| Formula | System | Method | Remark | Bader charge on the attacked Al atom [e] | QTAIM charge of the leaving O atom [e] | Partial charge (Bader) on the attacking H of the molecule [e] | net Bader charge on the transferring H [e] |
|---|---|---|---|---|---|---|---|
| Zr2Al2O7 glass | reaction Al-O + H2 → Al-H + H-O of one molecule with one Al-O bond, FS, typical bond of 1.73 Å, Al bonded to 4 O, leaving O to 2 Al and 1 Zr at 117° and 130° to it | r²SCAN+rVV10 | a learned potential made the glass; the attacked bond doesn't fully break | 2.46 | -1.47 | -0.76 | 0.64 |